Computed values

Within DFT-PBE, 8H-SiC (biaxially strained by +1.6% in the (0001) plane, cell otherwise fixed) is found to have a harmonic mean of the directional hole effective masses of 0.495 m0 and a mean in-plane stress σ_∥ (positive = tensile) of 8.749 GPa. When SiC (6H, P63mc) is measured, the hole mass is 1 m_e (p-type, Hall measurements).

Within revTPSS, MnSi2 (I4/mcm) is found to have a volume per atom of 12.2 Å³ per atom.

Within MS2, beta-quartz SiO2 (remark: doubtful: it includes the strain energy of another functional's geometry) is found to have an E − E(P3221) of 9.74 meV atom⁻¹.

Within HSE06@PBE, an isolated sheet of MoWTe4 (under an in-plane biaxial strain of +2%) is found to have a calculated E_g (direct) of 1.449 eV.